| Crystal | System | Method | Remark | Result |
|---|---|---|---|---|
| amorphous In-Ga-Zn-O (In:Ga:Zn = 4:2:3) | O atom (bonded to 1 In and 2 Zn; 3.61 Å from the defect) at interstitial H (charge +1; as a hydroxyl; nearest metals Ga at 2.4 Å, Zn at 2.5 Å, In at 2.5 Å, Zn at 2.7 Å and In at 2.7 Å) | r²SCAN | such values missed their lab check; a learned potential made the glass | C_Q (e²qQ/h) of ¹⁷O 4.24 MHz; EFG asymmetry parameter η 0.64 |
| amorphous HfO2 with 6.7 OH per nm² | 3-hexyne adsorbed, 1.19 nm² cell | HSE06-D3(BJ)//r2SCAN+rVV10 | not checked against measurements; one patch of a glass that a learned potential made | molecular ΔE_ads (negative for binding) -1.05 eV |